Formula  Symmetry  Case  Method  Remark  Result
Al  Fm-3m  substitutional Cr on the Al site at the 1/2⟨110⟩ edge dislocation, Burgers vector 1/2⟨110⟩, line along ⟨112⟩, glide plane (111), one defect per 9.8 Å of line  r2SCAN on PBEsol geometries  this method missed its lab check; relaxed with another moment than this method's  dislocation binding energy Eb (Eb > 0 means attraction) -0.01 eV
amorphous HfO2 with 6.7 OH/nm²  -  reaction [C6H6N]* + HfCp2Cl2 → Cl* + [C6H6N]Hf(C5H5)2Cl (HfCp2Cl2 = dichlorobis(cyclopentadienyl)hafnium) at a full inhibitor layer of aniline (bound by aniline + OH* → C6H6N* + H2O; 4.2 per nm²), 1.19 nm² cell, gas at 10 Pa  transition-state theory on r2SCAN+rVV10  not checked against measurements; one patch of a glass that a learned potential made; with estimated vibrations  Arrhenius parameter Ea for the rate constant from the adsorbed state at 250 °C 2.21 eV; log10 A (s⁻¹), reaction from the adsorbed state, 250 °C 13.4; log k (base 10, k in s⁻¹) for the surface reaction from the adsorbed state at 250 °C -7.9; log10 of the backward rate constant (s⁻¹) at 250 °C -6.2; activation energy from the local Arrhenius slope for gaseous product desorption at 250 °C 1.05 eV; log10 of the pre-exponential factor for product desorption in s⁻¹ at 250 °C 17.9
the reaction cyclo[CCH2CH2CH(O)CHCH2CH2CH]* → cyclo[CCH(O)CH2CH2CCHCH2CH2]* + H* on Ru(0001)  -  -  harmonic transition-state theory on RPBE//rev-vdW-DF2  -  log10(kf/s⁻¹) at 200 °C 10.6; log10(kf/s⁻¹) at 300 °C 11.1; log10(kf/s⁻¹) at 400 °C 11.4; log10 kb (s⁻¹ per site, unit coverages) at 300 °C 9.2
amorphous Ga2O3  -  Ga atom (bonded to 5 O; 2.90 Å from the defect) at an O vacancy holding one H (charge -1; as H on metal; the missing O was bonded to 3 Ga; nearest metals Ga at 1.3 Å, Ga at 1.8 Å, Ga at 2.5 Å, Ga at 3.0 Å and Ga at 3.1 Å)  HSE06 on r2SCAN geometries  such values missed their lab check; a learned potential made the glass; metals trap two of the electrons, and in HSE06 such forms are almost never as stable as charge +1  ⁷¹Ga quadrupole coupling C_Q (eQV_zz/h) 17.2 MHz
non-crystalline InGaZnO4 formed by cooling at 270 kelvin per picosecond  -  Ga atom (bonded to 4 O at 1.78 to 1.87 Å), defect-free, quenched sample 7  LAK on r2SCAN geometries  such values missed their lab check; a learned potential made the glass  ⁷¹Ga quadrupole coupling C_Q (eQV_zz/h) 17.1 MHz
AlMe3 adsorbed on bare α-Al2O3(0001)  -  coverage 0.73 per nm², intact  r2SCAN+rVV10  at best metastable, as a reacted form is lower in r2SCAN+rVV10  total Bader charge summed over the adsorbate atoms, net of nuclear charge 0.11 e; vacuum energy level shift on adsorption -0.41 eV
dissociation of adsorbed CH3CO into adsorbed CH2CO and H on Rh(111)  -  -  optB88-vdW//rev-vdW-DF2  not checked against measurements  reaction energy at infinite separation of the adsorbed species 0.26 eV
MFM capacitor at 0 V (ferroelectric: tetragonal P4mm BaTiO3 (001), both electrodes: Ir (001))  -  16 cation planes thick, ending in TiO2 below and BaO above, fcc Ir strained to fit the film, abrupt single-domain model, at the top electrode  r2SCAN+rVV10  this method missed its lab check; carriers spilled into the film in r2SCAN+rVV10, so barriers and fields reflect a pinned band edge, not the interface; includes any change in the interface's bonding  change in electron barrier height on polarisation reversal (pointing away from the electrode minus towards it) -1.06 eV; change in electron Schottky barrier height on polarization reversal, scaled to a thick film (P away from minus toward the electrode) -1.04 eV; effective interfacial screening length -0.134 Å
Ni5Al3  Cmmm  jump of one host Ni atom into a neighboring Ni vacancy, 2.64 Å jump with fractional vector 0.03, -0.25, 0.5, from the 4e Ni site to the 4h Ni site, with the a axis shorter than b  RPBE  not checked against measurements  activation barrier for the jump 1.76 eV; reverse migration barrier 1.64 eV
amorphous oxide with a metal composition of In:Ga:Zn = 4:1:1  -  In atom (bonded to 5 O; 2.96 Å from the defect) at an O vacancy holding two H (charge 0; as two H on metals; the missing O was bonded to 2 In, 1 Ga and 1 Zn; nearest metals Ga at 2.0 Å, In at 2.4 Å, Zn at 2.4 Å, In at 2.5 Å and In at 3.2 Å)  LAK on r2SCAN geometries  such values missed their lab check, which had only other elements; a learned potential made the glass  ¹¹⁵In NQCC (C_Q) 64 MHz
trisilylamine adsorbed on bare Ir(111)  -  coverage 0.98 per nm², reacted: split into Si3NH3 (on Ir) and 6 × H (on Ir), 6 Si-H bonds opened  rev-vdW-DF2  the same calculation in r2SCAN+rVV10 missed its lab check  reactive adsorption energy E_ads vs. gas-phase adsorbate (more negative = stronger binding) -6.80 eV
the gas-phase protolysis SiH3N(CH3)2 + HI → SiH3I + HN(CH3)2  -  -  ωB97X-D3(BJ)  -  length of the newly formed Si–I bond in the first product 2.42 Å; Mayer bond order of the new Si-I bond in the first product 1.14; q_Hirshfeld(Si) in product 1 0.28 e; r_H–N (new bond in product 2) 1.01 Å; Mayer bond order of the new H-N bond in the second product 0.98
isolated Ru adatom on one Ag layer pseudomorphic with Mo(110)  -  -  transition-state theory on RPBE with r2SCAN+rVV10's prefactor  not checked against measurements; the clean slab's structure differs between functionals; the added element's arrangement is assumed; the prefactor is assumed, and may be tenfold off  exchange frequency per pathway with a surface atom at 25 °C 52000 s⁻¹; exchange frequency per pathway with a surface atom at 100 °C 1.8e+06 s⁻¹; exchange frequency per pathway with a surface atom at 250 °C 1e+08 s⁻¹; exchange frequency per pathway with a surface atom at 400 °C 9.5e+08 s⁻¹
4H-SiC  P6_3mc  nearest-neighbor N_i–H_i pair, 4H polytype, charge 0, on the C site with 4 Si at 1.88 to 1.90 Å  DFT-r2SCAN  such values missed their lab check  C 1s EB(defective) − EB(pristine) in the initial-state picture for an atom 3.7 Å from the defect centre 0.36 eV
the gas-phase dissociative electron attachment e⁻ + TaCl4(OH) → TaCl4 + OH⁻  -  -  B2GP-PLYP-D3(BJ)//ωB97X-D3(BJ)  not checked against measurements  0 K thermochemical threshold energy 2.70 eV
amorphous oxide with a metal composition of In:Ga:Zn = 2:2:1  -  O atom (bonded to 1 In, 1 Ga and 1 Zn at 1.80 to 2.08 Å), defect-free, quenched sample 2  HSE06 on r2SCAN geometries  such values missed their lab check; a learned potential made the glass  NQCC C_Q for ¹⁷O 5.24 MHz
2H-MoS2:N (P63/mmc, 6.25% S-site substitution, [N] = 2.3×10²¹ cm⁻³)  -  bulk layered crystal, periodic array of neutral dopants, at the undoped r2SCAN+rVV10 lattice, no spin-orbit coupling  LAK on r2SCAN+rVV10 geometries  not checked against measurements; its carriers are neither clearly free nor bound  energy of the conduction valley at K relative to the band edge (undoped host) 0.039 eV; change on doping in the energy of the conduction valley at K relative to the band edge -0.258 eV
Si(100)-(2×1), with one H on each dimer atom, carrying the product of MoO2Br2 → MoOBr2(H)* + O* (with what it took from the surface in brackets)  -  H2 adsorbed, 1.18 nm² cell  transition-state theory on r2SCAN+rVV10  not checked against measurements  log10 of the attempt frequency for molecular desorption in s⁻¹ at 250 °C 12.1; log10 of the rate coefficient for molecular desorption in s⁻¹ at 150 °C 12.6; log10 of the rate coefficient for molecular desorption in s⁻¹ at 250 °C 12.5; log10 of the rate coefficient for molecular desorption in s⁻¹ at 350 °C 12.4; log10 of the rate coefficient for molecular desorption in s⁻¹ at 450 °C 12.4
Al0.75Sc0.25N in the flat-layer P6_3/mmc-type hexagonal structure (planarity imposed), 16.7% of cation sites occupied by La  -  clamped to the wurtzite phase's (0001) plane at +2% biaxial strain, one quasi-random Al28Sc12La8N48 cell  DFT-PBEsol  not checked against measurements  unit-cell dimension a 3.435 Å; cell length c 4.681 Å
WSi2  I4/mmm  free-standing 0.63 nm diameter [001] nanowire, 18 atoms per repeat, as W6Si12  PBEsol on rescaled r2SCAN geometries  not checked against measurements  per-atom excess energy E_exc vs. bulk (0 K) 1.403 eV atom⁻¹; (E − E_bulk)/A at 0 K (A the nominal surface area) 2.63 J/m²
oxygen interstitial (O_i) in a-In-Ga-Zn-O with In:Ga:Zn = 1:1:2  -  at a site where it rests at charge 0 as a peroxide ion, with O bonded to Ga at 1.90 Å, In at 2.47 Å, and O bonded to Ga at 1.89 Å, Zn at 2.03 Å  DFT-HSE06  a learned potential made the glass; not checked against measurements, and a related check on crystals missed; one site in one model; includes a lasting rearrangement of the glass  ε(0/-2) − Ev 1.78 eV
tetragonal SnO  -  Br_O  r2SCAN+rVV10 with HSE06 band edges  this method missed its lab check  most positive thermodynamically stable charge state 1 e; lowest stable charge state 0.00 e
free pair of neutral helium and bismuth atoms  -  lowest electronic state found, head-on collision, by centre-of-mass energy  scalar-relativistic ωB97M-V  not checked against measurements; lacks spin-orbit coupling, which matters here  distance of closest approach at 1 eV 2.155 Å; distance of closest approach at 3 eV 1.635 Å; distance of closest approach at 10 eV 1.267 Å; distance of closest approach at 30 eV 0.996 Å; distance of closest approach at 100 eV 0.720 Å
an isolated pair of neutral Mn and Ge atoms  -  lowest electronic state found, head-on collision, by centre-of-mass energy  scalar-relativistic PBE0  not checked against measurements  distance of closest approach at 1000 eV 0.538 Å; distance of closest approach at 3000 eV 0.3809 Å
Zr  P63/mmc  Si migration by the interstitial mechanism  optB86b-vdW on r2SCAN geometries  not checked against measurements  solution energy at the highest saddle point, relative to bulk Si 0.81 eV
YAl3N4 (yttrium aluminum nitride)  Cm  Cr_Al, an ordered alloy, on the 2a site with 4 N neighbours at a mean 1.95 Å  DFT-r2SCAN  -  number of unpaired electrons in the +3 charge state 0.0; number of unpaired electrons in the +2 charge state 1; number of unpaired electrons in the +1 charge state 2; number of unpaired electrons in the 0 charge state 3; number of unpaired electrons in the -1 charge state 4; Cr site-projected magnetic moment inside the PAW augmentation sphere, defect charge +2 1.04 μB
GaN (wurtzite), Zn content 4.17% and Zr content 4.17% of cation sites  -  stress-free, one quasi-random Ga44Zn2Zr2N48 cell, single domain  DFT-r2SCAN  not checked against measurements  second-order elastic constant C11 341 GPa; second-order elastic constant C12 133 GPa; second-order elastic constant C13 101 GPa; second-order elastic constant C33 366 GPa; second-order elastic constant C44 91 GPa
Ta  P4_2/mnm  Si_i  DFT-r2SCAN  -  net Bader charge of silicon -1.39 e; local magnetic moment on Si 0.0 μB; relaxation volume ΔV_rel 15.2 Å3; closest Si-Ta contact 2.49 Å
antipolar orthorhombic Pbca Hf0.5Zr0.5O2 with a scandium cation fraction of 6.25% and a compensating oxygen-vacancy concentration of 1.56% of O sites  -  stress-free, one quasi-random Hf15Zr15Sc2O63 cell  DFT-r2SCAN  not checked against measurements  calculated band gap (counting any defect levels) 4.04 eV
Cr(CO)6 adsorbed on α-cristobalite SiO2(101) with 4.9 single silanols per nm²  -  coverage 0.61 per nm², intact  RPBE-D3//r2SCAN+rVV10  the same calculation in r2SCAN+rVV10 missed its lab check  ΔE_ads (negative means binding) -0.46 eV
Co  P6_3/mmc  randomly distributed N interstitials, 3.1 per 100 lattice sites, begun with parallel moments  DFT-PBEsol  -  closest N···N contact 4.28 Å; shortest N–Co distance 1.81 Å; closest Co···Co contact 2.33 Å
initially bare Si0.5Ge0.5(100), with buckled dimers (p(2×2)), after adsorbing 6.5 F per nm²  -  removal of one surface atom as SiF3(g), 1.23 nm² cell  RPBE//r2SCAN+rVV10  not checked against measurements; a rebuilt layer, which a real surface needn't reach; an upper bound; one random arrangement of the alloy  lowest-energy removal cost among the sites examined, any ligands taken off the surface 2.44 eV